Compound & Space group & System & Functional & Remark & Result & experimental value \\
\hline
CdHgSSe & #156 & biaxially strained by -3% in the (0001) plane & DFT (PBEsol) & - & lowest ω_opt(Γ) (< 0 if imaginary) 26.12 cm⁻¹ & - \\
antiperovskite Li3OBr & Pm-3m & - & r2SCAN meta-GGA & - & lowest ω_opt(Γ) (< 0 if imaginary) 165.6 cm⁻¹ & - \\
Ga2AlN3 & #71 & -1% strain applied along the [100] axis & DFT (PBEsol) & - & lowest ω_opt(Γ) (< 0 if imaginary) 168.8 cm⁻¹; average high-frequency dielectric constant 6.891 & - \\
GeSi3O8 & #47 & - & rigid-ion Morse (force field) & - & lowest ω_opt(Γ) (< 0 if imaginary) 166.0 cm⁻¹ & - \\
Ti3Nb2Ru5 & #10 & - & MACE-MPA-0 (machine-learned potential) & - & lowest ω_opt(Γ) (< 0 if imaginary) 85.17 cm⁻¹ & - \\
β-LiAl & Fd-3m & +1.5% biaxial strain in the (001) plane, other dimensions held & SevenNet-l3i5 (machine-learned potential) & - & lowest ω_opt(Γ) (< 0 if imaginary) 217.7 cm⁻¹ & - \\
MgCd2TeO6 & #225 & - & r2SCAN meta-GGA & - & lowest ω_opt(Γ) (< 0 if imaginary) -311.0 cm⁻¹ & - \\
Ca3AsSb & #25 & - & DFT (PBE) & - & lowest ω_opt(Γ) (< 0 if imaginary) 68.37 cm⁻¹ & - \\
strontium chloride & #58 & - & DFT (PBEsol) & - & lowest ω_opt(Γ) (< 0 if imaginary) 28.29 cm⁻¹ & - \\
Pt2Mo-type VNi2 & - & - & DFT (PBEsol) & - & lowest ω_opt(Γ) (< 0 if imaginary) 191.0 cm⁻¹ & - \\
kesterite Cu2ZnSnO4 & - & - & MACE-MPA-0 (machine-learned potential) & - & lowest ω_opt(Γ) (< 0 if imaginary) 28.38 cm⁻¹ & - \\
Hg5Se4Te & #44 & - & PET-OMAD-S (machine-learned potential) & - & lowest ω_opt(Γ) (< 0 if imaginary) 13.62 cm⁻¹ & - \\
HgZnTe2 & #160 & - & DFT (PBE) & - & lowest ω_opt(Γ) (< 0 if imaginary) 28.10 cm⁻¹ & - \\
L10 CoNi & #123 & 5 GPa & r2SCAN meta-GGA & - & lowest ω_opt(Γ) (< 0 if imaginary) 200.3 cm⁻¹ & - \\
Tl2Ga2P2SbAs & #25 & - & SevenNet-0 (machine-learned potential) & doubtful: it relaxed to a cell whose proportions differ from the given one's by over 8% & lowest ω_opt(Γ) (< 0 if imaginary) 27.41 cm⁻¹ & - \\
Sn3Si2 & #8 & - & SevenNet-0 (machine-learned potential) & - & lowest ω_opt(Γ) (< 0 if imaginary) 46.46 cm⁻¹ & - \\
trigonal selenium & #154 & biaxially strained by +1% in the (0001) plane & PBE+D3(BJ) & - & lowest ω_opt(Γ) (< 0 if imaginary) 123.0 cm⁻¹ & - \\
Ga4SbP4As & #160 & - & PET-MAD-S 1.6 (machine-learned potential) & - & lowest ω_opt(Γ) (< 0 if imaginary) 20.53 cm⁻¹ & - \\
HfNbNi2 & #123 & 9 GPa & DFT (PBEsol) & - & lowest ω_opt(Γ) (< 0 if imaginary) 113.3 cm⁻¹ & - \\
tetrataenite (NiFe) & - & 3 GPa & DFT (PBEsol) & - & lowest ω_opt(Γ) (< 0 if imaginary) 216.8 cm⁻¹ & - \\
W2Se3S & - & sheet & r2SCAN meta-GGA & - & lowest ω_opt(Γ) (< 0 if imaginary) 105.0 cm⁻¹ & - \\
NbTaN2 & P-6m2 & - & MACE-MPA-0 (machine-learned potential) & - & lowest ω_opt(Γ) (< 0 if imaginary) 161.8 cm⁻¹ & - \\
GeSi2 & C2/m & +3.6% uniaxial strain along [100] & Tersoff (force field) & - & lowest ω_opt(Γ) (< 0 if imaginary) 152.3 cm⁻¹ & - \\
CdHgZnSe3 & #156 & - & Stillinger-Weber (force field) & - & lowest ω_opt(Γ) (< 0 if imaginary) 49.82 cm⁻¹ & - \\
MnFeCo3Ni3 & P-4m2 & - & PET-OMat-S (machine-learned potential) & - & lowest ω_opt(Γ) (< 0 if imaginary) 156.7 cm⁻¹ & - \\
GaAlO3 & #221 & - & DFT (PBE) & - & lowest ω_opt(Γ) (< 0 if imaginary) -294.6 cm⁻¹ & - \\
Al3P2As & #156 & biaxially strained by +1.6% in the (0001) plane & DFT (PBE) & - & lowest ω_opt(Γ) (< 0 if imaginary) 80.05 cm⁻¹; average high-frequency dielectric constant 8.668 & - \\
SrCaHf2O6 & #123 & - & SevenNet-l3i5 (machine-learned potential) & - & lowest ω_opt(Γ) (< 0 if imaginary) -179.3 cm⁻¹ & - \\
CrCoTe2 & P-3m1 & - & SevenNet-l3i5 (machine-learned potential) & - & lowest ω_opt(Γ) (< 0 if imaginary) -55.09 cm⁻¹ & - \\
NdLiOS & #129 & - & MACE-MPA-0 (machine-learned potential) & - & lowest ω_opt(Γ) (< 0 if imaginary) 78.68 cm⁻¹ & - \\
4H-zinc sulphide & #186 & starting from the P63mc structure & DFT (PBEsol) & - & lowest ω_opt(Γ) (< 0 if imaginary) 55.41 cm⁻¹; average high-frequency dielectric constant 6.062; polarization-averaged long-wavelength refractive index 2.462; birefringence (ne − no) 0.013 & ZnS (cubic, F-43m): electronic permittivity 5.1 (298 K); ZnS (phase not stated): refractive index 2.37 (mean index); ZnS (wurtzite, P63mc): size of the birefringence 0.02 \\
GaBAs2 & #160 & fixed GaBP2 cell & DFT-LDA & - & lowest ω_opt(Γ) (< 0 if imaginary) 63.64 cm⁻¹ & - \\